Simulation summary

Q: What does r²SCAN+rVV10 give for the short-circuited Pt/PbTiO₃/Pt heterostructure (tetragonal P4mm film, all layers (001)-oriented) (17 cation planes, PbO termination, platinum (fcc) strained to fit the film, abrupt single-domain model, barium replacing every outermost cation at the top interface, polarization pointing to the top) (remark: not checked against measurements; carriers spilled into the film in r2SCAN+rVV10, so barriers and fields reflect a pinned band edge, not the interface)?
A: The zero-field out-of-plane polarisation of the structure at the centre of the film is 72.0 μC/cm2 and the electric displacement at the centre of the film is 69.7 μC/cm2.

Q: What does r²SCAN+rVV10 give for a shorted capacitor of polar (Pca21) Hf0.5Zr0.5O2 (001) between Ti-ended TiN(111) electrodes (8 cation planes thick, ordered alloy, rock-salt TiN strained to fit the film, abrupt single-domain model, polarization counted from cubic fluorite, with Mo in place of the metal of the electrode's first plane at its top interface, polarized away from the top interface) (remark: not checked against measurements; the film became distorted at an interface)?
A: The zero-field out-of-plane polarisation of the structure at the film centre, referenced to the cubic fluorite phase is 44.6 μC/cm2, the electric displacement at the centre of the film is 42.0 μC/cm2, the relative change in out-of-plane lattice spacing from bulk to film center at the same in-plane lattice is 0.3 % and the avg. out-of-plane polar cation–anion offset (bulk) is 0.29 Å.

Q: What does r²SCAN+rVV10 give for a shorted capacitor of tetragonal (P42/nmc) ZrO2 (100) between O-ended IrO2(100) electrodes (8 cation planes thick, clamped to the polar phase's lattice, pseudocubic indices, fourfold axis in the plane along the polar phase's long axis, rutile IrO2 strained to fit the film, single domain) (remark: not checked against measurements)?
A: The zero-field out-of-plane polarisation of the structure at the film centre, referenced to the cubic fluorite phase is 0.0 μC/cm2, the electric displacement at the centre of the film is 0.0 μC/cm2 and the relative change in out-of-plane lattice spacing from bulk to film center at the same in-plane lattice is 0.0 %.